DFT results

According to r2SCAN+rVV10, C8H5BrCl3N3 (P2_1/m) has a first-neighbor distance r(C–H) of 1.08 Å, a first-neighbor distance r(C–N) of 1.32 Å, a nearest-neighbour N–N distance of 1.34 Å, a nearest-neighbour C–C distance of 1.37 Å, a first-neighbor distance r(C–Cl) of 1.77 Å and a first-neighbor distance r(C–Br) of 1.86 Å. According to r2SCAN+rVV10, CsErTa6Cl18 (P-31c) has a first-neighbor distance r(Ta–Cl) of 2.45 Å, a first-neighbor distance r(Er–Cl) of 2.63 Å and a first-neighbor distance r(Cs–Cl) of 3.75 Å. According to r²SCAN, Rb2LiPuF6 (Fm-3m) has a first-neighbor distance r(Li–F) of 2.07 Å, a first-neighbor distance r(Pu–F) of 2.27 Å and a first-neighbor distance r(Rb–F) of 3.08 Å. According to r²SCAN, Ba2AlAmO5 (P2_1) has a first-neighbor distance r(Al–O) of 1.76 Å, a first-neighbor distance r(Am–O) of 2.21 Å and a first-neighbor distance r(Ba–O) of 2.62 Å. At the r²SCAN level, Nb3GaC2 (P6_3/mmc) shows a first-neighbor distance r(Nb–C) of 2.19 Å and a first-neighbor distance r(Nb–Ga) of 2.83 Å. At the r2SCAN+rVV10 level, NaAgSr2Cl6 (R3) shows a first-neighbor distance r(Ag–Cl) of 2.69 Å, a first-neighbor distance r(Na–Cl) of 2.71 Å and a first-neighbor distance r(Sr–Cl) of 2.86 Å. According to r2SCAN+rVV10, C14H11ClN2OS (P-1) has a first-neighbor distance r(C–Cl) of 1.73 Å. At the r²SCAN level, K9Sm3Si12O32F2 (P-1) shows a first-neighbor distance r(Si–O) of 1.58 Å, a first-neighbor distance r(Sm–O) of 2.28 Å, a first-neighbor distance r(K–F) of 2.57 Å and a first-neighbor distance r(K–O) of 2.73 Å. According to r2SCAN+rVV10, Rb2Hg2PuTe4 (C2/m) has a first-neighbor distance r(Hg–Te) of 2.85 Å, a first-neighbor distance r(Pu–Te) of 3.21 Å and a first-neighbor distance r(Rb–Te) of 3.72 Å. At the r²SCAN level, CuCdPtO4 (Imma) shows a first-neighbor distance r(Cu–O) of 1.98 Å, a first-neighbor distance r(Pt–O) of 2.02 Å and a first-neighbor distance r(Cd–O) of 2.18 Å. According to r2SCAN+rVV10, Rb3TmY2Se6 (C2/m) has a first-neighbor distance r(Tm–Se) of 2.84 Å, a first-neighbor distance r(Y–Se) of 2.88 Å and a first-neighbor distance r(Rb–Se) of 3.39 Å. At the r²SCAN level, Pb(OH)I (Pnma) shows a first-neighbor distance r(O–H) of 0.97 Å, a first-neighbor distance r(Pb–O) of 2.38 Å and a first-neighbor distance r(H–I) of 3.06 Å. According to r²SCAN, BaCaAuSi3 (Fmmm) has a nearest-neighbour Si–Si distance of 2.37 Å, a first-neighbor distance r(Au–Si) of 2.39 Å, a first-neighbor distance r(Ba–Si) of 3.35 Å and a first-neighbor distance r(Ca–Au) of 3.37 Å. At the r2SCAN+rVV10 level, PtVS4 (P1) shows a first-neighbor distance r(V–S) of 2.23 Å and a first-neighbor distance r(Pt–S) of 2.36 Å. According to r²SCAN, Sr3Sc2In9 (Immm) has a nearest-neighbour In–In distance of 2.92 Å, a first-neighbor distance r(Sc–In) of 3.08 Å and a first-neighbor distance r(Sr–In) of 3.47 Å. According to r2SCAN+U, Ca3YV4O12 (Pm) has a first-neighbor distance r(V–O) of 1.85 Å, a first-neighbor distance r(Y–O) of 2.25 Å and a first-neighbor distance r(Ca–O) of 2.30 Å. At the r²SCAN level, La2Pd4SnSi3 (P-4m2) shows a first-neighbor distance r(Pd–Si) of 2.44 Å, a first-neighbor distance r(Pd–Sn) of 2.63 Å and a first-neighbor distance r(La–Pd) of 3.28 Å. At the r2SCAN+rVV10 level, Y2ScSe4 (Imma) shows a first-neighbor distance r(Sc–Se) of 2.70 Å and a first-neighbor distance r(Y–Se) of 2.82 Å. At the r2SCAN+U level, AgMnPdO4 (Imma) shows a first-neighbor distance r(Mn–O) of 1.97 Å, a first-neighbor distance r(Pd–O) of 2.03 Å and a first-neighbor distance r(Ag–O) of 2.21 Å. According to r2SCAN+rVV10, C14H16Cu2I2N2S (P-1) has a first-neighbor distance r(H–C) of 1.08 Å, a first-neighbor distance r(N–C) of 1.35 Å, a first-neighbor distance r(C–S) of 1.82 Å, a first-neighbor distance r(N–Cu) of 2.01 Å and a first-neighbor distance r(Cu–I) of 2.58 Å. At the r²SCAN level, Al2AsS4 (P4/nnc) shows a first-neighbor distance r(Al–S) of 2.26 Å and a first-neighbor distance r(As–S) of 2.62 Å. According to r²SCAN, Sr6Zn5 (Immm) has a first-neighbor distance r(Sr–Zn) of 3.30 Å. At the r2SCAN+rVV10 level, NaCuI2Br6 (P-1) shows a first-neighbor distance r(Cu–Br) of 2.32 Å, a first-neighbor distance r(I–Br) of 2.64 Å and a first-neighbor distance r(Na–Br) of 2.88 Å. At the r²SCAN level, HfMnRh2 (P4/mmm) shows a first-neighbor distance r(Hf–Rh) of 2.73 Å and a first-neighbor distance r(Mn–Rh) of 2.73 Å.